{"formula": "cubic GeTe", "sg": "F-43m, No. 216", "xc": "LDA (VWN)", "remark": "doubtful: it includes the strain energy of another functional's geometry", "ΔE relative to the B1 phase [meV per atom]": 364.8}
{"formula": "orthorhombic GeS", "sg": "Pnma, No. 62", "xc": "DFT (LDA)", "remark": "doubtful: it includes the strain energy of another functional's geometry", "ΔE relative to the B1 phase [meV per atom]": 6.88}
{"formula": "hexagonal AgCl", "sg": "P63mc, No. 186", "xc": "PBE+D3(BJ)", "ΔE relative to the B1 phase [meV per atom]": 64.33}
{"formula": "hexagonal NbN", "sg": "P63mc, No. 186", "xc": "DFT-PBEsol", "remark": "doubtful: it includes the strain energy of another functional's geometry", "ΔE relative to the B1 phase [meV per atom]": 286.0}
{"formula": "h-MgO", "sg": "P63/mmc, No. 194", "xc": "rigid-ion Morse (force field)", "ΔE relative to the B1 phase [meV per atom]": 94.59}